Computed values

[HSE06 hybrid DFT] AlAu [Cm]: calculated E_gap = 0.00 eV; vs experiment: AlAu (phase not stated): band gap 0 eV (metallic, no gap)
[HSE06@PBE] Mg2NF [I4_1/amd], (110) plane strained biaxially by +2%, remaining dimensions unchanged: calculated E_gap = 3.29 eV
[HSEsol] Bi3S3O2 [I4/mmm]: calculated E_gap = 0.76 eV
[AM05] HfO2 [C2/m], lattice parameters set to TiO2 values: calculated E_gap = 4.61 eV; vs experiment: unstrained HfO2 (monoclinic, P21/c): band gap 5.7 eV
[HSE06 hybrid DFT] CaMg3O4 [Cmmm]: calculated E_gap = 5.77 eV
[HSE06 hybrid DFT] CaCdCu4O6 [Pmm2], (100) biaxial strain, ε = +3%: calculated E_gap = 0.00 eV
[r²SCANh] MgTe [Fm-3m], (001) biaxial strain, ε = +0.5%: calculated E_gap = 1.35 eV; vs experiment: unstrained MgTe (phase not stated): band gap 3.49 eV
[HSEsol] CaMg2S3 [Immm]: calculated E_gap = 3.99 eV
[rMGGAC] Sn2Zn3Te5 [I-4m2]: calculated E_gap = 0.49 eV
[DFT (PBEsol)] ScGaBi2S6 [Pm]: calculated E_gap = 0.73 eV
[B3LYP] SrSiF6 [R-3]: calculated E_gap = 9.48 eV
[SCAN] CaLaAuGa [F-43m]: calculated E_gap = 0.00 eV